DFT results

Mg single atom on a free-standing 1H-MoSe2 monolayer with a single O-for-Se substitution in the top Se layer, transition state for permeation through the layer | r2SCAN+rVV10 | shortest Mg-Mo distance: 2.65 Å | deformation energy of the sheet: 6.36 eV